First-principles data

a free-standing (110) film of 8 cation layers cut from polar orthorhombic (Pca21) HfO2, polar axis c, with 3 × (O replaced by NH) on each face per 36 Å² cell by PBEsol on r2SCAN+rVV10 geometries (remark: not checked against measurements; sensitive to the arrangement of H) -> absolute value of the vacuum-level discontinuity across the film 0.01 eV
freestanding (110)-oriented tetragonal Hf0.5Zr0.5O2 (P42/nmc) thin film with a thickness of 6 cation layers, indices based on a 3.6 × 3.6 × 5.2 Å unit cell, layered Hf/Zr ordering, 2 adsorbed NH3 per face, 26 Å² surface cell by PBEsol on r2SCAN+rVV10 geometries (remark: not checked against measurements; it may have no barrier to the lower form; sensitive to the arrangement of H; only metastable) -> absolute value of the vacuum-level discontinuity across the film 0.00 eV
freestanding (001)-oriented tetragonal ZrO2 (P42/nmc) thin film with a thickness of 6 cation layers, hkl in the 3.6 × 3.6 × 5.2 Å cell setting, 2 H2O/26 Å² adsorbed on each face by HSE06 on r2SCAN+rVV10 geometries (remark: not checked against measurements; the film left that phase as it relaxed, and what it became depends on the search; sensitive to the arrangement of H) -> absolute value of the vacuum-level discontinuity across the film 0.00 eV